Calculated properties

Formula, Space group, Theory, net magnetic moment μ [μB/atom]
Na3Ca2USe6, C2/m, r2SCAN+rVV10, 0.0